[HSE06] Sc₂CS in R3m: calculated band gap = 0.9 eV
[PET-OMat-S (machine-learned potential)] Ta₂SrBa₃O₉ in P3̄m1 (remark: without LO-TO splitting): highest zone-center phonon frequency = 806 cm⁻¹